{"compound": "Cu1 Ni3 Sn3(010) slab", "space_group": "No. 8", "system": "thickness t = 8.1 Å", "method": "DFT-PBEsol", "theoretical E_g [eV]": 0.00}
{"compound": "Mo3 V4(0001) slab", "space_group": "No. 166", "system": "thickness t = 18.6 Å", "method": "DFT-PBEsol", "mean density of states in a window of roughly ±0.2 eV centred on E_F [states/eV per atom]": 0.898}
{"compound": "Mo3VS5Se3", "space_group": "P3m1", "system": "neutral Se vacancy (site 2 of 3), 36-atom cell", "method": "DFT-r2SCAN", "mean density of states in a window of roughly ±0.4 eV centred on E_F [states/eV per atom]": 0.137, "near-E_F spin polarization [%]": -33.97, "net μ_spin per cell [μ_B]": 2.876, "maximum site-projected spin moment [μ_B]": 0.956}
{"compound": "B1 In5 N3 P3", "space_group": "No. 156", "method": "DFT-PBEsol", "mean density of states in a window of roughly ±0.4 eV centred on E_F [states/eV per atom]": 0.099, "shear modulus (VRH average) [GPa]": 36.43, "VRH Young's modulus [GPa]": 97.14, "elastic constant C11 [GPa]": 136.9, "elastic constant C12 [GPa]": 68.43, "elastic constant C13 [GPa]": 65.31}
{"compound": "Ba1 H8 Ni2 Sr3", "space_group": "No. 38", "method": "DFT-PBEsol", "average electron effective mass [mₑ]": 0.31}
{"compound": "Mo1 V1", "space_group": "No. 221", "method": "LDA (VWN)", "mean density of states in a window of roughly ±0.4 eV centred on E_F [states/eV per atom]": 0.870}
{"compound": "Al6 Ge2 Rh1", "space_group": "No. 157", "system": "neutral Rh antisite on the Ge site, pure-element reservoirs, 54-atom supercell", "method": "PET-OMat-S (machine-learned potential)", "E_f [eV]": -2.47}
{"compound": "rock-salt InSe", "space_group": "Fm-3m", "system": "(001) surface, 17.4 Å film", "method": "DFT-r2SCAN", "mean nearest-neighbor separation [Å]": 2.908, "film thickness (nucleus to nucleus) [Å]": 15.01, "shortest interatomic distance d_min [Å]": 2.871}
{"compound": "Ba2 Cu1 Pt1 Zn6", "space_group": "No. 166", "method": "DFT-PBEsol", "mean density of states in a window of roughly ±0.2 eV centred on E_F [states/eV per atom]": 0.552, "shear modulus (VRH average) [GPa]": 18.04, "VRH Young's modulus [GPa]": 49.48, "elastic constant C11 [GPa]": 102.8, "elastic constant C12 [GPa]": 53.95, "elastic constant C13 [GPa]": 47.86}
{"compound": "Hf2 S3", "system": "thin (010)-oriented layer, thickness ≈ 11 Å, O substituted for the outermost S", "method": "vdW-DF3-opt2", "theoretical E_g [eV]": 0.00}
{"compound": "La2 Ru2 Zn1", "space_group": "No. 71", "method": "DFT-PBEsol", "mean density of states in a window of roughly ±0.4 eV centred on E_F [states/eV per atom]": 0.754}
{"compound": "Al4In2N5As", "space_group": "P1", "method": "DFT-PBEsol", "average electron effective mass [mₑ]": 0.18}